* B2 ScAg (Pm-3m): r²SCAN (remark: metallic, and in good metals electrons carry most of the heat) electronic contribution to the thermal conductivity at 300 K (Wiedemann–Franz law) 36 W/mK, B/G 2.64, P-wave velocity V_P 4.59 km s⁻¹, shear sound velocity 2.30 km s⁻¹, mean sound velocity v_m 2.58 km s⁻¹, Debye temperature 284 K, minimum lattice thermal conductivity κ_min 0.70 W/mK
* CoAl2 (I4/mmm): r²SCAN bare intraband plasma frequency ħω_p 4.24 eV, minimum unscreened plasma energy over polarizations 3.36 eV, first (lowest) plasmon energy 18.61 eV, α_s (opaque sample) 49 %, visible light transmission (VLT) through a 10 nm film 18 %, width of the hyperbolic region 0.00 eV
* Tb2Te3 (Fddd): r2SCAN+rVV10 (remark: 4f levels left out) calculated direct band gap deformation potential ∂E_g,dir/∂ln V 4.93 eV, bulk modulus (K) 35.6 GPa
* NdGdH2Cl4 (P-6m2): r2SCAN+rVV10 m* of holes parallel to the (001) plane 3.7 m0, m_h* along c 4.1 m0
* Na2Li3IrO6 (C2/m): r²SCAN unscreened plasma frequency 1.12 eV, rms Fermi velocity ⟨v_F²⟩^(1/2) 1.23 ×10⁵ m/s, interconnect figure of merit ρλ 51.1 ×10⁻¹⁶ Ω m², ħω_p,min 0.84 eV, max. plasma freq. 1.38 eV, product of resistivity and electron mean free path along the most favourable axis 37.0 ×10⁻¹⁶ Ω m²
* Ga3AlN4 (Pm): r²SCAN electron effective mass at 10° from the a axis 0.22 m0, m_e*[010] 0.23 m0, electron effective mass m_e* at 10° from the (001) normal 0.24 m0
* NiPt3B2 (Pm): r²SCAN unscreened plasma frequency 5.25 eV, rms Fermi velocity ⟨v_F²⟩^(1/2) 7.09 ×10⁵ m/s, interconnect figure of merit ρλ 12.9 ×10⁻¹⁶ Ω m², ħω_p,min 4.42 eV, max. plasma freq. 6.28 eV, product of resistivity and electron mean free path along the most favourable axis 9.00 ×10⁻¹⁶ Ω m²
* Cs2TlRuCl6 (Fm-3m): r2SCAN+rVV10 average electron effective mass 9.30 m0
* C26H36Cd2N2S6 (P-1): r2SCAN+rVV10 stiffness coefficient c11 26.8 GPa, stiffness coefficient c12 6.0 GPa, stiffness coefficient c13 8.1 GPa, stiffness coefficient c22 18.9 GPa, stiffness coefficient c23 11.6 GPa, stiffness coefficient c33 18.1 GPa
* ScNiRu2Ga4 (R-3m): r²SCAN average volume per atom 14.6 Å^3/atom
* NaTl2IrO6 (R3): r²SCAN average volume per atom 13.1 Å^3/atom
* C12H16Br2MnN8 (C2/c): r2SCAN+rVV10 asymptotic Curie temperature -0.43 K